Simulation summary

Calculations on amorphous As10Se60Te30 with r2SCAN+rVV10 (remark: a learned potential made the glass) yield a density of 4.839 g cm⁻³, a modulus of elasticity in tension of 15.5 GPa, a ⟨CN⟩ of 2.20, an average bond length of 2.532 angstrom and a formation energy per atom (E<sub>form</sub>) of 0.0752 eV atom⁻¹.
Calculations on amorphous Zn69Ga25In6 oxide with r2SCAN+rVV10 (remark: a learned potential made the glass) yield a density of 5.364 g cm⁻³, a modulus of elasticity in tension of 85.7 GPa, a ⟨CN_cation⟩ of 4.22, an average bond length of 1.966 angstrom and a formation energy per atom (E<sub>form</sub>) of -1.67 eV atom⁻¹.
Calculations on amorphous Ge<sub>11.5</sub>As<sub>24</sub>Sb<sub>11</sub>S<sub>53.5</sub> with a learned potential yield a density of 3.328 g cm⁻³, a number density of atoms of 35.24 atoms/nm³ and a ⟨r⟩ of 2.597.
With r2SCAN+rVV10, we obtain for amorphous Sn52Ge28W20 oxide (remark: a learned potential made the glass) a density of 5.824 g cm⁻³, a modulus of elasticity in tension of 81.4 GPa, a ⟨CN_cation⟩ of 5.30, an average bond length of 1.954 angstrom and a formation energy per atom (E<sub>form</sub>) of -1.81 eV atom⁻¹.
Calculations on amorphous Ti92Pb8 oxide with r2SCAN+rVV10 (remark: a learned potential made the glass) yield a density of 4.404 g cm⁻³, a modulus of elasticity in tension of 105 GPa, a ⟨CN_cation⟩ of 5.74, an average bond length of 1.996 angstrom and a formation energy per atom (E<sub>form</sub>) of -3.20 eV atom⁻¹.
Calculations on amorphous Si<sub>0.61</sub>Mg<sub>0.39</sub>O<sub>0.98</sub>N<sub>0.42</sub> with r2SCAN+rVV10 (remark: a learned potential made the glass) yield a density of 2.829 g cm⁻³, a modulus of elasticity in tension of 126 GPa, a ⟨CN_cation⟩ of 4.29, an average bond length of 1.840 angstrom and a formation energy per atom (E<sub>form</sub>) of -2.37 eV atom⁻¹.
Calculations on amorphous (ZrO<sub>2</sub>)<sub>0.75</sub>(Nb<sub>2</sub>O<sub>5</sub>)<sub>0.25</sub> with r2SCAN+rVV10 (remark: a learned potential made the glass) yield a density of 5.160 g cm⁻³, a modulus of elasticity in tension of 109 GPa, a ⟨CN_cation⟩ of 6.15, an average bond length of 2.074 angstrom and a formation energy per atom (E<sub>form</sub>) of -3.31 eV atom⁻¹.
Calculations on amorphous Ag<sub>15</sub>Ge<sub>15</sub>Sb<sub>20</sub>Se<sub>50</sub> with r2SCAN+rVV10 (remark: a learned potential made the glass) yield a density of 5.636 g cm⁻³, a modulus of elasticity in tension of 27.9 GPa, a ⟨CN⟩ of 3.41, an average bond length of 2.635 angstrom and a formation energy per atom (E<sub>form</sub>) of -0.139 eV atom⁻¹.